When a freestanding sheet of ordered Hf0.5Zr0.5Se2 (C2/m) (4 layers) is calculated with HSE06, the ionization potential is 5.9 eV.

When a neutral vacancy on the aluminum sublattice (site 3 of 3) in ordered Ga0.5Al1.5NP (Pm) (32-atom cell) is calculated with PBE+D3 (remark: doubtful: the moment doesn't fit the electron count, so bands are partly filled on this k-mesh), the net spin moment of the cell is 1.327 μB and the largest spin moment on one atom is 0.349 μB.

When ordered Hf0.5Ti0.5GeSi (F222) is calculated with PBE, the lattice constant a is 5.058 Å, the lattice constant b is 8.663 Å and the lattice constant c is 8.876 Å.

When substitutional tin on the gallium site in copper gallium sulfide (CuGaS2) (R-3m) (1 in 7) is calculated with PET-MAD-S 1.6 (machine-learned potential), the substitution energy is 0.7 eV.